{"compound": "Ge3 Se1 Sn1 Te3", "space_group": "Pm", "system": "neutral point defect V_{Ge} (site 2 of 3), relative to the pure elements, supercell of 32 atoms", "method": "hybrid DFT (HSE06)", "remark": "doubtful: it includes the strain energy of another functional's geometry", "E_f [eV]": 0.37}
{"compound": "Cd2 Hg1 S3", "space_group": "Cm", "system": "neutral point defect V_{S} (site 4 of 6), relative to the pure elements, supercell of 36 atoms", "method": "DFT (PBEsol)", "E_f [eV]": 1.94}
{"compound": "Au1 Ni2 Sn2", "space_group": "P3m1", "system": "neutral point defect V_{Au}, relative to the pure elements, supercell of 30 atoms", "method": "DFT (PBEsol)", "E_f [eV]": 0.94}
{"compound": "Fe1 La2 O6 Sn1", "space_group": "R-3", "system": "neutral point defect V_{Sn}, relative to the pure elements, supercell of 40 atoms", "method": "DFT (PBEsol)", "remark": "not the ground state", "E_f [eV]": 0.26}
{"compound": "AuCu14Zn", "space_group": "Amm2", "system": "neutral N interstitial, 48-atom cell, from the pure elements", "method": "DFT (r2SCAN)", "E_f [eV]": 1.58}
{"compound": "Sc4Pt2AgCu", "space_group": "R-3m", "system": "neutral Sc-on-Pt antisite, 32-atom cell, from the pure elements", "method": "DFT (PBEsol)", "E_f [eV]": 3.39}
{"compound": "B2 Rh5 Sc2 Zn1", "space_group": "P4/mbm", "system": "neutral point defect Rh_{Zn}, relative to the pure elements, supercell of 40 atoms", "method": "BEEF-vdW", "remark": "doubtful: it includes the strain energy of another functional's geometry", "E_f [eV]": 1.95}
{"compound": "As1 Ir1 Zr1", "space_group": "P31m", "system": "neutral point defect V_{As} (next to 3 Ir and 6 Zr), relative to the pure elements, supercell of 27 atoms", "method": "DFT (PBEsol)", "E_f [eV]": 2.74}
{"compound": "Ca2 Cl2 Ni1 O10 Te4", "space_group": "P-1", "system": "neutral point defect Cl_{i}, relative to the pure elements, supercell of 38 atoms", "method": "DFT (PBEsol)", "E_f [eV]": 0.82}
{"compound": "Bi2 Ca1 O6", "space_group": "P-31m", "system": "neutral point defect V_{Bi}, relative to the pure elements, supercell of 27 atoms", "method": "hybrid DFT (HSE06)", "remark": "doubtful: it includes the strain energy of another functional's geometry", "E_f [eV]": 8.07}
{"compound": "Pt1 S6 Sn1 Ta1", "system": "neutral point defect V_{S} (next to 1 Ta) in a sheet, relative to the pure elements, supercell of 27 atoms", "method": "hybrid DFT (HSE06)", "remark": "doubtful: it includes the strain energy of another functional's geometry", "E_f [eV]": 1.50}
{"compound": "C1 Hf3 N4 Zr2", "space_group": "C2/m", "system": "neutral point defect N_{i}, relative to the pure elements, supercell of 30 atoms", "method": "MACE-MPA-0 (machine-learned potential)", "remark": "doubtful", "E_f [eV]": 1.84}
{"compound": "Hf1 Mo1 Sb4", "space_group": "Cm", "system": "neutral point defect Mo_{Hf}, relative to the pure elements, supercell of 48 atoms", "method": "hybrid DFT (HSE06)", "E_f [eV]": 1.85}
{"compound": "Se8 V1 W3", "space_group": "Pmm2", "system": "neutral point defect v_{W} (site 1 of 3), relative to the pure elements, supercell of 24 atoms", "method": "HSE06+D3(BJ)", "remark": "doubtful: it includes the strain energy of another functional's geometry", "E_f [eV]": 4.22}
{"compound": "Ag1 Ir2 Li1 O6", "space_group": "R3", "system": "neutral point defect V_{Li}, relative to the pure elements, supercell of 40 atoms", "method": "PET-MAD-S 1.6 (machine-learned potential)", "E_f [eV]": 3.70}
{"compound": "Cl6 Li1 Na2 Sc1", "space_group": "R3", "system": "neutral point defect V_{Cl} (site 2 of 2), relative to the pure elements, supercell of 40 atoms", "method": "r2SCAN+D3(BJ)-ATM", "remark": "doubtful: it includes the strain energy of another functional's geometry", "E_f [eV]": 4.54}